Computed values

According to PBEsol on HSE06 geometries, Co on the Ga site (Co_Ga) in InGaZnO₄ [P2/m, No. 10] (Ga and Zn ordered in rows, charge 0, spin 2, about Cs symmetry, nucleus: Ga with 5 O at 1.88 to 2.10 Å, 3.08 Å from the atom with the most spin) (remark: the isotropic part lacks core polarization) has an isotropic hf interaction constant a of ⁶⁹Ga of -13.5 MHz and an axial hyperfine coupling constant b of ⁶⁹Ga (with A∥ = a + 2b) of 0.41 MHz.
According to DD-PBE0 on HSE06 geometries, interstitial F next to interstitial F in wurtzite GaN [P63mc] (charge -1, spin 1/2, about Cs symmetry, nucleus: Ga with 4 N at 1.90 to 1.97 Å, 1.9 Å from the atom with the most spin, mean of 2 alike) (remark: the isotropic part lacks core polarization) has an isotropic hf interaction constant a of ⁶⁹Ga of -85.1 MHz and an axial hyperfine coupling constant b of ⁶⁹Ga (with A∥ = a + 2b) of -1.67 MHz.
According to PBEsol on HSE06 geometries, Ga on Si's site next to Zn on Si's site in diamond cubic Si [Fd-3m] (charge 0, spin 1/2, about Cs symmetry, nucleus: Ga with 3 Si at 2.36 to 2.38 Å, part of the defect, 4.12 Å from the atom with the most spin) (remark: probably depends on the cell's size; the isotropic part lacks core polarization) has an isotropic hf interaction constant a of ⁶⁹Ga of -7.84 MHz and an axial hyperfine coupling constant b of ⁶⁹Ga (with A∥ = a + 2b) of 6.47 MHz.
At the r²SCAN on HSE06 geometries level, a pair made of the As vacancy and N on the As site (V_As–N_As) in cubic GaAs (charge 0, spin 1/2, about C1 symmetry, nucleus: Ga with 1 N at 2.07 Å and 2 As at 2.56 Å, with the most spin) (remark: this charge is never the stable one; the isotropic part lacks core polarization; in a test radical the isotropic part was over 25% off the all-electron value) shows an isotropic hf interaction constant a of ⁶⁹Ga of 2238 MHz and an axial hyperfine coupling constant b of ⁶⁹Ga (with A∥ = a + 2b) of 65.6 MHz.
At the PBEsol on HSE06 geometries level, Ga on Si's site next to interstitial H in α-quartz SiO2 [P3221] (charge +1, spin 1/2, about C1 symmetry, nucleus: Ga with 4 O at 1.74 to 1.92 Å, part of the defect, 1.91 Å from the atom with the most spin) (remark: HSE06, which gave the structure, may spread the hole too far; the isotropic part lacks core polarization) shows an isotropic hf interaction constant a of ⁶⁹Ga of -67.9 MHz and an axial hyperfine coupling constant b of ⁶⁹Ga (with A∥ = a + 2b) of 2.05 MHz.
At the PBEsol on HSE06 geometries level, Cu on Ga's site in beta-Ga2O3 [C2/m] (charge -1, spin 1/2, on the Ga site with 6 O at a mean 2.00 Å, about C1 symmetry, nucleus: Ga with 4 O at 1.82 to 1.88 Å, 3.32 Å from the atom with the most spin, mean of 2 alike) (remark: the isotropic part lacks core polarization) shows an isotropic hf interaction constant a of ⁶⁹Ga of 21.7 MHz and an axial hyperfine coupling constant b of ⁶⁹Ga (with A∥ = a + 2b) of 2.44 MHz.
At the DD-PBE0 on HSE06 geometries level, a phosphorus–gallium divacancy (V_P–V_Ga) in zinc-blende GaP (charge -1, spin 1/2, about Cs symmetry, nucleus: Ga with 4 P at 2.36 to 2.38 Å, 3.75 Å from the atom with the most spin, mean of 2 alike) (remark: this charge is never the stable one; the isotropic part lacks core polarization) shows an isotropic hf interaction constant a of ⁶⁹Ga of 43.5 MHz and an axial hyperfine coupling constant b of ⁶⁹Ga (with A∥ = a + 2b) of 2.69 MHz.